DFT results

monoclinic Ga$_{2}$O$_{3}$, Ca$_\text{Ga}$-V$_\text{O}$, charge 0, spin 1/2, on the O site with 3 Ga at a mean 1.91 Å and the Ga site with 6 O at a mean 2.00 Å, about C1 symmetry, nucleus: O with 3 Ga at 1.83 to 1.96 Å, 3.26 Å from the atom with the most spin | HSE (remark: this charge is never the stable one) | smallest-magnitude principal value of the ¹⁷O hyperfine tensor -10.4 MHz | intermediate-magnitude principal value of the ¹⁷O hyperfine tensor -10.5 MHz | ¹⁷O principal hyperfine coupling constant (largest in magnitude) -16.6 MHz | core contribution to the ¹⁷O Fermi contact term 1.33 MHz
gas-phase protolysis Sc(Me-amd)3 + H2O2 → Sc(Me-amd)2(OOH) + HMe-amd, HMe-amd: N,N'-dimethylacetamidine, Me-amd: N,N'-dimethylacetamidinate | transition-state theory with Eckart tunneling on ωB97M-V//ωB97X-D3(BJ) (remark: this method missed its lab check on rates; overstated, as the saddle lies below the reactants) | base-10 logarithm of the high-pressure-limit probability of reaction per collision at 100 °C -0.1 | base-10 logarithm of the high-pressure-limit probability of reaction per collision at 200 °C -0.9 | base-10 logarithm of the high-pressure-limit probability of reaction per collision at 300 °C -1.8 | base-10 logarithm of the high-pressure-limit probability of reaction per collision at 400 °C -2.5
amorphous Ga-Zn oxide (Ga:Zn = 2:1), O atom (bonded to 2 Ga and 1 Zn; 2.53 Å from the defect) at an O vacancy holding one H (charge -1; as H on metal; the missing O was bonded to 2 Ga and 1 Zn; nearest metals Zn at 1.8 Å, Ga at 1.8 Å, Ga at 2.4 Å, Ga at 3.0 Å and Ga at 3.2 Å) | LAK on r2SCAN geometries (remark: such values missed their lab check; a learned potential made the glass; it may ionize in a larger cell; metals trap two of the electrons) | electric quadrupole coupling constant C_Q of the O-17 nucleus 4.96 MHz
the product complex of the gas-phase protolysis Rh(EtCp)(chd) + PH3 → Rh(PH2)(chd) + EtCpH, singlet; EtCpH: 1-ethylcyclopentadiene, chd: 1,3-cyclohexadiene | ωB97M-V//ωB97X-D3(BJ) (remark: not checked against measurements) | ΔH(298 K) relative to separated reactants 44.4 kJ/mol